Computed values

| compound | symmetry | case | method | result |
|---|---|---|---|---|
| MoSi2-type OsAl2 | - | - | HSE12 | calculated lowest direct band-gap energy E_dir 2.374 eV |
| CdSiN2 | Pna21 | (010) surface, 6.7 Å film | HSE06 | calculated lowest direct band-gap energy E_dir 2.963 eV |
| FrLuS2 (11-20) surface | P6_3/mmc, hexagonal | film thickness 6.0 Å | HSE12 | calculated lowest direct band-gap energy E_dir 2.920 eV |
| Al3PAs2 | C2 | (100) surface, 5.9 Å film | HISS | calculated lowest direct band-gap energy E_dir 1.264 eV |
| InAl2Sb3 | C2, monoclinic | - | HSE06 | calculated lowest direct band-gap energy E_dir 1.542 eV |
| In2AsBi | I-42d | (110) surface, 9.2 Å film | HSE06 | calculated lowest direct band-gap energy E_dir 0.986 eV |
| Cs2Cd2OSe2 | C2/m | (010) surface, 10.8 Å film | HISS+SOC | calculated lowest direct band-gap energy E_dir 2.886 eV |
| In4NP3 (11-20) surface | P3m1, trigonal | film thickness 10.0 Å | PBEsol+D3 | calculated lowest direct band-gap energy E_dir 0.595 eV |
| Sb6STe8 | Cm, monoclinic | - | HSE06+D3 | calculated lowest direct band-gap energy E_dir 0.632 eV |
| BeCu2I4 (101) surface | I-42m, tetragonal | film thickness 5.3 Å | LDA | calculated lowest direct band-gap energy E_dir 2.473 eV |
| CsBeF3 (100) surface | P2_12_12_1, orthorhombic | film thickness 9.6 Å | sX-LDA | calculated lowest direct band-gap energy E_dir 8.215 eV |
| BiInO3 | Pna21 | (010) surface, 5.6 Å film | HSE06 | calculated lowest direct band-gap energy E_dir 4.045 eV |
| Cu2SiS2Se | Imm2 | (010) surface, 5.5 Å film | HSE06 | calculated lowest direct band-gap energy E_dir 1.705 eV |
| ordered Hg0.5Zn0.5S (010) surface | Cm, monoclinic | film thickness 5.9 Å | GAM | calculated lowest direct band-gap energy E_dir 1.738 eV |
| ordered Sn0.75Ge0.25S0.25Se1.75 | Cm, monoclinic | - | HISS | calculated lowest direct band-gap energy E_dir 1.444 eV; mh* (harmonic average over directions) 0.390 mₑ |
| ordered Rb0.5K0.5Cl (110) surface | Fm-3m, cubic | film thickness 8.1 Å | HSE06 | calculated lowest direct band-gap energy E_dir 5.325 eV |